Calculated properties

DFT-PBEsol predicts that a film, in (110) orientation, of Fe3 Ni2 Pt1 (about 7 Å thick (on the ordered crystal's own axes), with Mn for the outermost Fe) has a net magnetic moment of 1.90 μB per atom.